Formula, Space group, Theory, Bulk modulus B0 [GPa]
RuCoPt2Al6, "P3m1, #156", HSE, 163